First-principles data

[r2SCAN+rVV10] PbMo3Te3 [Imma], (100) surface: vacuum work function = 4.6 eV
[DFT-PBEsol] LiSr3CeMgCd4As7 [R3m]: V/N = 25 Å^3/atom